Simulation summary

NaK₇Se₄ (#215) by DFT-PBEsol -> energy of formation -1.1 eV per atom
Pt₂Hf₃SSe₉ (#156) by r2SCAN+rVV10+SOC -> volume 24 Å³ per atom
AlInMg₆ (#38) by DFT-PBEsol -> shear modulus (Hill average) 15.87 GPa, Young's modulus (Hill average) 42.40 GPa, Poisson's ratio (Hill average) 0.336, longitudinal speed of sound in a polycrystal 4.811 km/s, transverse speed of sound in a polycrystal 2.393 km/s, elastic Debye temperature 287.3 K
SnCu₂Sb (#187) by HISS+SOC -> density of states within about 0.4 eV of the Fermi level 0.302 states/eV per atom
Al₂In₂PSb₃ (#156) by SOGGA -> energy of formation 0.0 eV per atom
Pb₅S₂Se₃ (#160) by hybrid DFT (HSE06) -> calculated smallest direct gap 1.956 eV, hole mass (harmonic mean over directions) 0.663 m_e
SnMgCuAgTe₄ (#82) by GW (G0W0@HSE06) -> calculated band gap 0.9 eV
TaWGeSi3 (P4mm), -0.8% biaxial strain in the (100) plane by hybrid DFT (HSE06) -> volume 14 Å³ per atom
MoS₃ (molybdenum(VI) sulfide) (#60) by DFT-PBEsol -> lowest optical phonon at the zone centre (negative if imaginary) 13.32 cm⁻¹
GaNiTa (#216), -2% equibiaxial strain in (001) by hybrid DFT (HSE06) (remark: without LO-TO splitting) -> top optical phonon 288 cm⁻¹
Cd₂GeSiBi₄ (#82), at 3 GPa by r2SCAN+SOC -> calculated band gap 0.0 eV
Al₄InPAs₄ (#160), +1.5% axial strain along [0001] at fixed cross-section by DFT-PBEsol -> energy relative to the unstrained cell 2.226 meV/atom, uniaxial stress, positive in tension 2.021 GPa